[r²SCAN] CsBaSr2Ge4 (Pmmn), rich: Ge: surface energy of the most stable facet and termination in the Ge-rich limit = 0.07 J m⁻², WF of the most easily formed facet in its most stable termination at the germanium-rich chemical potential limit = 1.08 eV